DFT results

According to r2SCAN+rVV10, IrZn2Sb (space group P63cm) has an E_form of -0.09 eV atom⁻¹. At the r2SCAN+rVV10 level, AsTeO4Br (space group P21/m) shows an E_form of -1.04 eV atom⁻¹. At the r2SCAN+rVV10 level, SnFeAs (space group Pmn21) shows a density of 7.40 g/cm³, a formation energy with respect to competing phases of 126 meV per atom, a cohesive energy (E_coh) of 3.78 eV atom⁻¹ and a total DOS at the Fermi energy of 0.20 per eV per atom. At the r2SCAN level, Y2Ca3P4 (space group Cmcm) shows a V/N of 25.4 Å³ per atom. At the HSE06+D3 level, Ti2OSe2 (space group I4/mmm) shows a theoretical minimum direct band gap of 0.90 eV and a density of 5.05 g/cm³. According to r2SCAN+U, ThScMnO5 (space group P21/c) has a V/N of 12.2 Å³ per atom. At the r2SCAN+U level, CdNiRhO4 (space group Imma) shows a modulus of rigidity of 40 GPa and an elastic modulus of 111 GPa. At the r2SCAN level, InSbO4 (space group Pbcn) (without spin polarization) shows an E_form of -1.72 eV atom⁻¹.